Simulation summary

At the HSE level, TiPdNi2Ge2 [P4mm] shows an electronic density of states near the Fermi level (within about 0.4 eV) of 0.375 states/eV per atom, a spin polarization near EF of -9.61 % and a largest local magnetic moment (spin contribution) of 0.726 μ_B.

At the GGA-PBEsol level, Nb_Mo (site 2 of 2) in Mo-Ir-Pt compound Mo2Ir5Pt [Amm2] (1/8 substitution) shows an electronic density of states near the Fermi level (within about 0.4 eV) of 0.693 states/eV per atom.